| Formula | Space group | Case | Theory | Remark | Result | experimental value |
|---|---|---|---|---|---|---|
| SnSi2O6 | C222, orthorhombic | - | PW91 | doubtful | direction-averaged hole mass mh (harmonic mean) 1.957 m0 | - |
| ZnThSe3 | Cmcm, orthorhombic | - | SevenNet-l3i5 (machine-learned potential) | - | GH 21.44 GPa; Young's modulus (Voigt–Reuss–Hill average) 58.16 GPa; Poisson's ratio from the Hill-averaged bulk and shear moduli 0.356; isotropic aggregate VP 3.619 km s⁻¹; aggregate shear-wave velocity VS 1.709 km s⁻¹; Debye temperature ΘD from the average sound velocity 198.0 K | - |
| Mo2WTa3 | Amm2, orthorhombic | -2.25% uniaxial strain parallel to [010] | DFT-r2SCAN | - | distance from W to its farthest first-shell neighbor 2.830 Å; average Poisson strain 0.810 % | - |
| TaNb3C4 | Imm2 | - | DFT-PBEsol | - | formation energy from the elements -0.2 eV atom⁻¹ | - |
| rock-salt LaN | - | -1.2% uniaxial strain parallel to [001] | DFT-PBEsol | - | mass density 7.062 g/cm³; mean distance to the closest neighbouring atom 2.593 Å; shortest N–neighbor distance in the first coordination shell 2.593 Å; distance from N to its farthest first-shell neighbor 2.633 Å; average Poisson strain 0.356 % | unstrained LaN (Fm-3m): density 6.73 g/cm³ |
| Ga5As3Sb2 | Cm | - | DFT-PBE | - | shortest As–neighbor distance in the first coordination shell 2.496 Å; distance from As to its farthest first-shell neighbor 2.534 Å | - |
| Ga3Al4P2As5 | Cm | -2% biaxial strain in the (010) plane | PET-OMat-S (machine-learned potential) | - | volume 22 Å^3/atom | - |
| Ge3Si5 | Amm2 | -2% biaxial strain in the (100) plane | HSE06@PBE | doubtful: the step to a band edge, which was taken from another method's bands, may not hold here | theoretical VBM–CBM gap 0.6 eV | - |